First-principles data

According to ωB97X-D3(BJ), gaseous SeO2F2⁻ (doublet, anion of: difluorodioxoselenium) has a Hirshfeld charge on the Se atom of 0.51 e, a Hirshfeld charge on each O atom of -0.43 e, a Hirshfeld charge on each F atom of -0.32 e, a Hirshfeld spin population on the Se atom of 0.35, a Hirshfeld spin population on each O atom of 0.15 and a Hirshfeld spin population on each F atom of 0.17.
According to r2SCAN on HSE06 geometries, a tin atom occupying an indium lattice site paired with the gallium vacancy in monoclinic indium gallium zinc oxide (InGaZnO₄) (space group P2/m, monoclinic) (Ga and Zn ordered in rows, charge -1, spin 1/2, on the In site with 6 O at a mean 2.19 Å, about C1 symmetry, nucleus: Ga with 5 O at 1.81 to 2.14 Å, 2.14 Å from the atom with the most spin) (remark: the isotropic part lacks core polarization; in a test radical the isotropic part was over 25% off the all-electron value) has an isotropic ⁶⁹Ga hyperfine coupling a of -48.7 MHz and an axial ⁶⁹Ga hyperfine coupling b (A∥ = a + 2b) of -1.01 MHz.
According to HSE, a hafnium atom occupying a gallium lattice site paired with the gallium vacancy in gallium mononitride (GaN) (at the lowest point of the migration energy curve) (remark: a rival form or path lies close; not checked against measurements) has a relaxation volume (charge -2, Fermi level at the valence band top) of 8.5 Å³ and a relaxation volume (charge -2, Fermi level at the conduction band bottom) of -3.7 Å³.
At the HSE06-D3(BJ) on r2SCAN+rVV10 geometries level, a parallel bilayer of WSe2 sliding from AbA BcB to AbA CaC stacking (under a vertical pressure of 1 GPa, sites lettered from the bottom, anions in capitals) (remark: not checked against measurements) shows a change in the electrostatic potential step (vacuum above minus below) of 117.4 mV and a switchable 2D polarization (half the magnitude of the change in the vertical dipole per area) of 0.520 pC/m.
At the r²SCAN level, the Ti-terminated C49 TiSi2(010) / 7 atomic planes of N-terminated rock-salt TiN(111) / Ti-terminated C49 TiSi2(010) junction (stacking listed from the bottom, 3:5:3 coincidence supercell, up to 2.2% strain, close-packed rows aligned) (remark: an idealized interface; a lower structure may exist) shows a net Bader charge per area of the lower TiSi2 of 9.8 e/nm², a net Bader charge per area of the TiN of -19.6 e/nm² and a net Bader charge per area of the upper TiSi2 of 9.8 e/nm².
According to r2SCAN+rVV10//rev-vdW-DF2, HCOO adsorbed on the Ir(111) surface precovered with 13.6 × 10^14 F atoms/cm² (simulation cell of 1.03 nm² in the surface plane) (remark: the same calculation in rev-vdW-DF2 missed its lab check on clean surfaces) has a formation energy (against H2O(g), CH4(g) and H2(g)) of 0.35 eV and a change in adsorption energy from the clean surface (positive if weaker) of -0.78 eV.
According to r²SCAN, cubic germanium (Ge) (space group Fd-3m, cubic) (uniaxial strain εzz, z ⊥ (100), εxx = εyy = εxy = 0) has a volume change (at 36% tensile strain) of 36.0 % and a volume change (at 39% tensile strain) of 39.0 %.
At the PW6B95-D3(BJ)//ωB97X-D3(BJ) level, the gas-phase protolysis Ir(acac)(cod) + N2H4 → Ir(NH2NH)(cod) + Hacac (Hacac: acetylacetone (enol), acac: acetylacetonate, cod: 1,5-cyclooctadiene) (remark: the same calculation in ωB97M-V missed its lab check on transition metals' reaction enthalpies) shows a reaction enthalpy at 298 K of 104.0 kJ/mol.
At the HSE06//r2SCAN+rVV10 level, the initially clean α-MoO₃(010) surface after adsorption of 3.1 HF molecules per nm² (lateral cell area of 1.29 nm²) (remark: the slab may be too thin) shows a shift of the vacuum level from the unmodified surface (against the potential deep in the slab) of 0.05 eV.
According to detailed balance with unit sticking on r2SCAN+rVV10//rev-vdW-DF2, N₂O adsorbed on the W (110) facet (remark: the same calculation in rev-vdW-DF2 missed its lab check on binding energies; some starts fell apart, so it may be short-lived) has a log10 of the desorption rate constant in s⁻¹ (200 °C) of 7.4, a log10 of the desorption rate constant in s⁻¹ (300 °C) of 8.7 and a log10 of the desorption rate constant in s⁻¹ (400 °C) of 9.6.
According to HSE, interstitial oxygen in amorphous indium gallium zinc oxide (In:Ga:Zn = 10:1:1) (site relaxing to a peroxide at q = 0, first O: d(O–In) = 2.28, 2.28 Å, second O: d(O–Ga) = 1.92 Å, d(O–In) = 2.23, 2.60 Å) (remark: a learned potential made the glass; not checked against measurements, and a related check on crystals missed; a single hole may be bound too weakly; one site in one model; includes a lasting rearrangement of the glass) has a transition level below conduction band (0/-1) of 0.32 eV, a transition level below conduction band (-1/-2) of 0.91 eV, a transition level above valence band (0/-1) of 1.71 eV and a transition level above valence band (-1/-2) of 1.12 eV.
At the r2SCAN ΔSCF level, interstitial arsenic in gallium monoarsenide (GaAs) (charge +1, atom: Ga with 3 As at 2.30 to 2.37 Å, 2.3 Å from the defect) (remark: such values missed their lab check, which had only other elements; one k-point can split like atoms by about 0.3 eV) shows a core-level Ga 2p binding-energy shift (relative to the perfect crystal) of 0.47 eV, an initial-state part of the Ga 2p shift (relative to the perfect crystal) of 0.56 eV and a final-state (screening) part of the Ga 2p shift (relative to the perfect crystal) of -0.09 eV.
At the r2SCAN+rVV10 level, isopropoxodimethylaluminium adsorbed on a full inhibitor layer of bis(dimethylamino)dimethylsilane (bound by SiMe2(NMe2)2 → SiC6H17N2* + ½ H2; 1.9 per nm²), less one molecule per cell, on bare (0001) face of ruthenium (lateral cell area: 1.57 nm²) shows a shortest distance from the molecule's C to the surface's Ru of 2.28 Å, a shortest distance from the molecule's Al to the surface's Ru of 2.52 Å, a height of the precursor's Al above the undisturbed layer's top heavy atom of -2.6 Å and a net Bader charge of the adsorbed molecule of 0.15 e.
At the HISS level, an As dangling bond (backed by one Al, one Ga and one In) with added F near the interface of Al2O3 on As-terminated In0.5Ga0.5As(001) (in In₀.₅Ga₀.₅As, 0.8 Å from the lower As-terminated In₀.₅Ga₀.₅As(001)/Al₂O₃ interface (no. 2)) (remark: one site in one model; shallow levels aren't counted; a lower structure may be missing; the passivant doesn't stay bonded at the defect; the defect moves or rebonds away from this site) shows a stable charge with the Fermi level at the VBM of In0.5Ga0.5As of -1 e and a stable charge with the Fermi level at the CBM of In0.5Ga0.5As of -2 e.
According to r2SCAN+rVV10, one Sb atom on free-standing graphene with a trivacancy (remark: not checked against measurements; leaving the opening costs more) has a barrier to pass through the sheet from where it lands of 1.67 eV.
According to LDA, an NbOI2-type monolayer of NbOCl2 (at +4% biaxial strain, relaxed from a polar start) (remark: not checked against measurements) has a 2D stress along the metal-oxygen chain axis (positive if tensile) of 3.95 N/m and a 2D stress along the halogen-bridged axis (positive if tensile) of 2.81 N/m.
At the HSE level, Cu on Ge's site in alpha-GeTe (space group R3m) (remark: this method missed its lab check) shows a highest stable charge of 0.00 e and a lowest stable charge of -1 e.
At the PBEsol ΔSCF on r2SCAN geometries level, a fluorine atom occupying an oxygen lattice site paired with a germanium atom occupying a silicon lattice site in α-quartz silicon(IV) oxide (charge -1, atom: Si with 3 O at 1.65 to 1.70 Å, 1 F at 1.69 Å and 1 Ge at 2.50 Å, 1.3 Å from the defect) (remark: such values missed their lab check; the frozen core may make Si's shifts 10 to 20% too large) shows a core-level Si 2p binding-energy shift (relative to the perfect crystal) of -1.28 eV.
According to r2SCAN (VASP), Al_Si at the (111) CTB in cubic elemental silicon (Si) (space group Fd-3m, cubic) (q = 0, including its carrier, as in heavily doped material) has a Bader charge of Al (on the site nearest the fault plane) of 1.9 e, a shortest Al-Si distance (on the site nearest the fault plane) of 2.424 Å, a displacement of Al off its site (on the site nearest the fault plane) of 0.02 Å, a Bader charge of Al (far from the fault) of 1.9 e, a shortest Al-Si distance (far from the fault) of 2.413 Å and a displacement of Al off its site (far from the fault) of 0.01 Å.
According to transition-state theory on optB88-vdW//r2SCAN+rVV10, the reaction [O]* + MoO2Cl2 → Cl* + [O]MoO2Cl* at a full inhibitor layer of butanoic acid (bound by nPrCOOH → C4H7O* + O* + ½ H2; 3.9 per nm²) on bare (110) face of molybdenum (1.54 nm² slab cell, gas phase at 10 Pa) (remark: not checked against measurements; the product can fall back, so it assumes a further step that takes 1 s; with estimated vibrations) has a log10 of the net rate per site in s⁻¹, ignoring competing reactions (250 °C) of -0.3, a log10 of the net rate per site in s⁻¹, ignoring competing reactions (400 °C) of -3.4 and a log10 of the net rate per site in s⁻¹, ignoring competing reactions (550 °C) of -5.4.
According to PBE0-D3(BJ), gaseous AlCp3 has a shortest Al-C distance (centre to ligand) of 2.033 Å, a longest Al-C distance (centre to ligand) of 3.364 Å, an intrinsic atomic orbital charge on the central Al of 1.16 e and a Bader charge on the central Al of 2.28 e.
At the one-shot HSE06 on r2SCAN+rVV10 orbitals and geometries level, a freestanding HfO₂ membrane with (-101) faces and 8 cation layers, derived from the monoclinic P21/c polymorph (H₂O coverage of 3 per 35 Å² on each side) (remark: not checked against measurements) shows an energy relative to the bulk monoclinic (P21/c) phase and free H2O at 0 K of -50.1 meV per cation.
According to LAK on r2SCAN geometries, an In atom (bonded to 6 O; 3.70 Å from the defect) at an O vacancy holding one H (charge +1; as H on metal; the missing O was bonded to 1 In and 2 Ga; nearest metals Ga at 2.1 Å, Ga at 2.5 Å, In at 3.1 Å, Ga at 3.2 Å and Ga at 3.6 Å) in a-InGaO (In:Ga = 2:1) (remark: such values missed their lab check, which had only other elements; a learned potential made the glass) has a quadrupole coupling C_Q of ¹¹⁵In of -124 MHz.
According to RPBE on rescaled r2SCAN geometries, a free-standing 1.05 nm thick (100) film of IrAl (space group Pm-3m) (7 atomic layers, both faces Al-terminated, 300 K, current along [010]) (remark: not checked against measurements) has a ballistic conductance per width of 7.45 G₀/nm, a ballistic conductance per cross-sectional area of 0.544 ×10¹⁵ S/m², a ratio to the bulk's ballistic conductance per area of 1.58, a ratio to the bulk's conductivity (at the same constant relaxation time) of 1.09 and a share of the ballistic conductance in the majority spin channel of 64 %.